Calculated properties

| Formula | Space group | Case | Functional | Remark | Result |
|---|---|---|---|---|---|
| SnSb3 | Pmm2 | - | revTPSS | doubtful: it relaxed to a cell whose proportions differ from the given one's by over 8% | DOS within ~0.2 eV of EF 0.486 states/eV per atom; mean Fermi velocity ⟨vF⟩ 6.924 10⁵ m/s; energy relative to the R-3m phase 13.13 meV atom⁻¹ |
| Cu2 Hf3 Si4 | C2/m | - | DFT-r2SCAN | - | DOS within ~0.2 eV of EF 0.219 states/eV per atom |
| Co1 Si2 Ti2 V1 | R3m | - | LAK | - | DOS within ~0.2 eV of EF 0.282 states/eV per atom; spin polarisation of the electronic states near the Fermi level -30.26 %; maximum spin magnetic moment on a single atom 1.792 μ_B |
| Ag3 Ba2 Ga3 Sr1 Y3 | Imm2 | - | SevenNet-0 (machine-learned potential) | - | lowest zone-centre optic mode frequency (negative when imaginary) 25.30 1/cm |
| Al4CO4 (aluminium tetraoxycarbide) | Cmc21 | uniaxial strain ∥ [100]: +1%, transverse dimensions constant | r2SCANh | - | calculated minimum vertical band gap 5.104 eV; median optical excitation energy 10.47 eV |
| cubic antiperovskite Ca3SnO | - | -1.5% [111] uniaxial strain | DFT (LDA) | doubtful | calculated band gap 0.0 eV |
| BeCdHgSe3 | Cm | - | DFT-HSE06 | - | lattice parameter a 13.61 Å; cell parameter along the b axis 4.054 Å; lattice constant c 5.916 Å; volumetric mass density 6.309 g/cm3; mean distance to the closest neighbouring atom 2.378 Å; β (conventional cell) 115.7 ° |
| Cu2GeTe3 | Cc | - | DFT-HSE06 | doubtful | calculated band gap 0.3 eV |
| As4 Fe2 Mo1 V1 | Pm | - | DFT-PBEsol | - | E_form -0.3 eV/atom |
| Mg1 Nb2 O5 | Cmcm | - | DFT-HSE06 | - | E_form -2.7 eV/atom |
| Fr3 Lu2 S6 Y1 | C2/m | under 2 GPa pressure | LAK | - | calculated band gap 2.5 eV |
| Hf5Al2N3 | R-3m | - | N12 | - | DOS within ~0.2 eV of EF 0.336 states/eV per atom |